Simulation summary

1. GeTh (Fm-3m): r2SCAN+rVV10 net magnetic moment μ 0.0 μB per atom